First-principles data

At the MACE-MPA-0 (machine-learned potential) level, MnNi$_{3}$Al$_{2}$Zn$_{2}$ (P4mm) (superlattice, 2/2 stacking) shows a ΔH$_{f}$ of -0.37 eV per atom.
At the DFT-PBE level, TaNb$_{3}$C$_{2}$N$_{2}$ (Pmm2) (superlattice, 1/1 stacking) shows a ΔH$_{f}$ of -0.85 eV per atom.
According to rev-vdW-DF2, a sheet of GeSb2Se4 has a ΔH$_{f}$ of -0.20 eV per atom.
At the PET-OMAD-S (machine-learned potential) level, Au2CuPdIn3Sn (Pmm2) (3 + 3 superlattice) shows a ΔH$_{f}$ of -0.22 eV per atom.
At the DFT-PBEsol level, PtPdSe$_{4}$ (P2/m) shows a ΔH$_{f}$ of -0.37 eV per atom.
At the PET-OMat-S (machine-learned potential) level, NaBiTe$_{2}$ (I4$_{1}$/amd) shows a ΔH$_{f}$ of -0.49 eV per atom.
According to rev-vdW-DF2, Hf$_{2}$S$_{2}$TeSe (P3m1) (superlattice, 1/1 stacking) has a ΔH$_{f}$ of -1.49 eV per atom.
At the MACE-MPA-0 (machine-learned potential) level, HfTiPdZn (P4mm) (superlattice, 3/3 stacking) shows a ΔH$_{f}$ of -0.37 eV per atom.
According to DFT-PBEsol, PtPdGeSi (Pm) has a ΔH$_{f}$ of -0.60 eV per atom.
At the PET-OMat-S (machine-learned potential) level, FeB (Cmcm) shows a ΔH$_{f}$ of -0.38 eV per atom. In experiments on FeB (Pnma), the formation enthalpy is -70 kJ/mol (approximate value).
According to DFT-PBE, fct CoPt (superlattice, 1/1 stacking) has a ΔH$_{f}$ of -0.08 eV per atom.
At the DFT-PBE level, TiCrN$_{2}$ (P4/nmm) (superlattice, 4/4 stacking) (remark: not the ground state; doubtful: it includes the strain energy of another functional's geometry) shows a ΔH$_{f}$ of -1.03 eV per atom.
At the DFT-PBEsol level, Ni$_{4}$SbPAs$_{2}$ (Pmm2) (superlattice, 2/2 stacking) shows a ΔH$_{f}$ of -0.33 eV per atom.
According to DFT (LDA), a sheet of ScGe2SbS5 (remark: doubtful: it includes the strain energy of another functional's geometry) has a ΔH$_{f}$ of -0.86 eV per atom.
At the DFT-PBEsol level, Sn2SiGe (P2/m) (1 + 1 superlattice) (remark: doubtful: it includes the strain energy of another functional's geometry) shows a ΔH$_{f}$ of 0.17 eV per atom.
At the DFT-PBEsol level, AgCu$_{3}$Ni$_{2}$Al$_{2}$ (Pmm2) shows a ΔH$_{f}$ of -0.21 eV per atom.